Computed values

We ran r²SCAN on the (100) surface of RuO2 [P42/mnm] (4.5 Å film) (remark: doubtful: it includes the strain energy of another functional's geometry) and found that its specific surface energy is 1.75 J/m².
We ran BEEF-vdW on a Se_Si center in beta-silicon nitride (1 out of 12) and found that its calculated max. energy gap near E_F is 1.569 eV and its calculated ε(lowest unoccupied) − ε(highest occupied) is 1.569 eV. Experiment gives undoped Si3N4 (amorphous) a band gap of 5.0 eV (approximate value).
When a Ga_Tl center (site 1 of 2) in TlInBr3 [R3, #146] (1 out of 6) is calculated with HSE, the lattice parameter a is 7.964 Å, the cell length c is 20.62 Å, the mean distance between the dopant and its 6 nearest neighbours is 3.243 Å and the volumetric strain based on volume per atom is -0.735 %.
We ran optB88-vdW on Nb2Mo7W5 [Pm] and found that its mean density of states in a window of roughly ±0.4 eV centred on E_F is 0.523 states/eV per atom.
We ran GGA-PBEsol on an Y_Sc center in Sc2MoGa5 [I4mm, #107] (1 out of 8) and found that its substitution energy is 0.25 eV.
We ran GGA-PBEsol on the (11-20) face of HfPd4Al3 [R-3m, #166] (4.4 Å thick) and found that its work function is 4.57 eV.
We ran PET-OMat-S+D3(BJ) (machine-learned potential) on In4GaP4Sb [Imm2] (remark: without LO-TO splitting) and found that its ω_max(Γ) is 327 cm^-1.
When a neutral Au vacancy (site 2 of 4) in Ba2Au5Ge3 [P-4m2] (30-atom cell) is calculated with r²SCAN, the mean density of states in a window of roughly ±0.4 eV centred on E_F is 0.325 states/eV per atom.
We ran MACE-MPA-0+D3(BJ) (machine-learned potential) on Sr2TiSnO6 [Fm-3m, #225] and found that its mean atomic volume is 12.7 Å³/atom.
We ran r²SCAN on the (010) face of Cu2CdGeS3Se [Cm, #8] (3.9 Å thick) and found that its specific surface energy is 0.53 J/m².
When the (0001) face of hexagonal terbium(III) oxide (5.8 Å thick) is calculated with PBEsol+U (remark: doubtful: the run may have ended in a false, metastable or unconverged electronic or spin state), the mean density of states in a window of roughly ±0.2 eV centred on E_F is 1.996 states/eV per atom and the spin polarisation near the Fermi level is -100 %.
We ran r²SCAN on a Ni_Rh center in PuRh3 [Pm-3m, #221] (1 out of 24) and found that its mean density of states in a window of roughly ±0.4 eV centred on E_F is 1.033 states/eV per atom, its spin polarisation near the Fermi level is 19.44 %, its net spin magnetisation per cell is 27.91 Bohr magnetons and its largest on-site spin moment is 4.025 Bohr magnetons.
When a neutral Sc vacancy in ScSbO4 [I41md] (24-atom cell) is calculated with HSE, the calculated ε(lowest unoccupied) − ε(highest occupied) is 0.686 eV, the net spin magnetisation per cell is 3 Bohr magnetons and the largest on-site spin moment is 0.707 Bohr magnetons.
When the (001) surface of ZrPdIn2 [Cmcm] (3.5 Å film) is calculated with r²SCAN, the work function is 4.12 eV.
When the (010) surface of Ag7Zn2Ga2 [Imm2] (17.6 Å film) is calculated with GGA-PBEsol, the mean density of states in a window of roughly ±0.2 eV centred on E_F is 0.288 states/eV per atom.
We ran r2SCAN+D3(BJ) on ZrMoS2Te2 [Cm, #8] and found that its lattice parameter a is 13.21 Å, its unit-cell parameter b is 3.516 Å, its cell length c is 6.174 Å and its β angle of the conventional unit cell is 99.37 degrees.
When the (101) face of Cs2IrCl4Br2 [I4/mmm, #139] (11.9 Å thick) is calculated with GGA-PBEsol, the total magnetic moment per atom is 0.11 μ_B/atom.
When CsRbInBiI6 [R3, #146] is calculated with r²SCAN, the calculated energy gap is 0.99 eV.
We ran r²SCAN on the (010) surface of MgAuAg3 [Cmcm] (10.4 Å film) and found that its work function is 4.17 eV.
When the (101) surface of La4RhPd [P4/mcc] (4.7 Å film) is calculated with HSE, the calculated energy gap is 0.00 eV.
We ran mTASK on the (101) face of rubidium hexaiodopalladate (Rb2PdI6) [I4/m, #87] (12.7 Å thick) and found that its calculated energy gap is 0.97 eV.
We ran r²SCAN on Ti5Mn4Cu [P4/mmm, #123] (remark: doubtful) and found that its lattice parameter a is 3.013 Å, its cell length c is 15.20 Å, its ρ is 6.293 g/cm^3, its mean distance to the closest neighbouring atom is 2.591 Å and its minimum atomic pair distance r_min is 2.550 Å.
We ran r2SCAN+D3(BJ) on the (001) face of Sc2ZrN3 [Immm, #71] (9.5 Å thick) and found that its work function is 2.21 eV.
We ran HSE06@PBE on a sheet of 4H-PbI2 [P63mc] (4 layers) and found that its ionization potential (IP) is 6.63 eV.